Simulation summary

Calculations on 3C-SiC (space group F-43m) with PBE yield a shear modulus (Hill average) of 186.9 GPa, a Young's modulus (Hill average) of 433.6 GPa, an elastic constant C11 of 383.4 GPa, an elastic constant C12 of 126.8 GPa and an elastic constant C44 of 240.6 GPa. Experiment gives it a shear modulus of 168 GPa (β, ZnS type), a Young's modulus of 400 GPa (β, ceramic), a C11 of 390 GPa (cubic), a C12 of 136 GPa (3C) and a C44 of 256 GPa (cubic).